| Compound | Symmetry | Method | Result |
|---|---|---|---|
| HfZrB4 | Pmmm | hybrid DFT (HSE06) | formation energy from the elements -1.10 eV atom⁻¹ |
| Al₈Ga intermetallic | I4/mmm | PET-MAD-S 1.6 (machine-learned potential) | lowest Γ-point phonon frequency excluding acoustic modes (imaginary reported as negative) 92.64 cm-1 |